DFT results

Q: What does DFT-HSE06 give for Bi2NiPt(11-20) (P-3m1) (film thickness 4.3 Å)?
A: The calculated electronic band gap is 0.00 eV.